Within PET-MAD-S 1.6 (machine-learned potential), CuCdInO3 (copper cadmium indium oxide) (space group P3m1) is found to have a volume of 12.2 Å³ per atom.